Compound	System	Functional	Remark	Equilibrium defect charge state across the full band gap of Si₀.₇₅Ge₀.₂₅ [e]
Al on Si's site near the interface of pseudomorphic Si0.75Ge0.25 on Si(001)	2.0 Å into Si from interface 1, 4-fold Si-coordinated site	TASK	one site in one model; shallow levels aren't counted	-1